First-principles data

r²SCAN with half a core hole predicts that an O atom (neighbours Ga at 1.89 Å (which has 5 O), Zn at 1.97 Å (4 O), In at 2.04 Å (5 O)) in low-density amorphous structure of InGaZnO4 at 4.75 grams per cubic centimetre (defect-free, quenched sample 7, 1 eV broadening, energy scale calibrated to ZnO's measured peak) (remark: not checked against measurements; a learned potential made the glass) has an oxygen K-edge photoabsorption cross section at peak 1 of 3 of 0.98 Mb, a cross section at the 2nd of 3 maxima in the O K-edge NEXAFS of 1.00 Mb and an oxygen K-edge X-ray absorption cross section at peak 3 of 3 of 0.60 Mb.